CuIrS₂ (R-3m) | r2SCAN meta-GGA | shear elastic modulus 33.3 GPa | modulus of elasticity 91.8 GPa | Poisson's ratio 0.38 | theoretical density 7.22 g cm⁻³ | bulk modulus 118 GPa | universal anisotropy index A^U 4.1
NO₃Ti₄ (Pm-3m) | r2SCAN meta-GGA | shear elastic modulus 110 GPa | modulus of elasticity 285 GPa | Poisson's ratio 0.29 | theoretical density 5.44 g cm⁻³ | bulk modulus 230 GPa | universal anisotropy index A^U 2.1
Ti3Nb2Rh (Cmmm) | r2SCAN meta-GGA | shear elastic modulus 45.7 GPa | modulus of elasticity 125 GPa | Poisson's ratio 0.37 | theoretical density 7.32 g cm⁻³ | bulk modulus 157 GPa | universal anisotropy index A^U 0.28
Cu2MnSiS4 (Pmn21) | r2SCAN meta-GGA | shear elastic modulus 30.3 GPa | modulus of elasticity 80.9 GPa | Poisson's ratio 0.33 | theoretical density 3.82 g cm⁻³ | bulk modulus 81.0 GPa | universal anisotropy index A^U 0.20 [experimental value: density 3.8 g/cm³ (orthorhombic)]